First-principles data

Task: estimate the PET-OMat-S (machine-learned potential) result for V substituting for Ni in B20 NiSi [P213] (1 in 16).
Answer: substitution energy -0.70 eV

Task: estimate the hybrid DFT (HSE06) result for a neutral Al antisite on the Ga site (Al(Ga)) in trigonal Al5GaN6 [P3m1] (48 atoms/cell).
Answer: calculated widest gap near the Fermi level 5.114 eV and calculated gap between filled and empty levels 5.114 eV

Task: estimate the WC result for tetragonal Cl2FRb [P4/mmm].
Answer: formation energy -1.59 eV per atom

Q: What does DFT (r2SCAN) give for Nb2CrFe3 [P63/mmc] (remark: doubtful)?
A: The magnetic moment is 0.95 μB per atom.

Q: What does DFT (LDA) give for hexagonal HSSc (11-20) [P-6m2] (8.7 Å thick film)?
A: The electron affinity is 3.95 eV.

Task: estimate the r2SCAN+SOC result for monoclinic GaPt2Zr2 (010) [C2/c] (11.2 Å thick film).
Answer: density of states within about 0.2 eV of the Fermi level 0.729 states/eV per atom

Task: estimate the DFT (LDA) result for orthorhombic GeSc3Te2 (001) [Fddd] (6.0 Å thick film).
Answer: work function 3.90 eV

Q: What does hybrid DFT (HSE06) give for substitutional Ge on the Al site (Ge(Al)) (6-fold site) in rhombohedral Al7Ti6 [R-3m] (1 of 28 replaced) (remark: doubtful: it includes the strain energy of another functional's geometry)?
A: The substitution energy is 0.30 eV.